## Cu3PSe4 (copper selenophosphate) (P-43m)
LDA results
formation energy: -0.1 eV/atom

## ZnIn4N4S (R3m), +2% biaxial strain in the (0001) plane, other dimensions held
r²SCAN results
mean distance to the nearest neighbour: 2.168 Å
shortest distance from N to its first shell of neighbours: 1.964 Å
longest distance from N to its first shell of neighbours: 2.210 Å